Computed values

With HSE06@PBE, we obtain for a neutral B vacancy in cristobalite-like boron arsenate (simulation box of 30 atoms) a computed gap between filled and empty levels of 3.152 eV, a net spin moment of the cell of 1 μB and a largest spin moment on one atom of 0.284 μB.
With MACE-MPA-0 (machine-learned potential), we obtain for the (11-20) surface of InGaTe2 (R-3m) (8.6 Å film) a surface energy of 0.20 J/m2.